Formula & Symmetry & Functional & Result \\
\hline
monoclinic K2PbIn2O6 & C2/m, monoclinic & DFT-HSE06 & calculated least direct gap 3.18 eV \\
tetragonal NdSc(PO4)2 & I-4m2, tetragonal & DFT-HSE06 & formation energy -3.04 eV per atom \\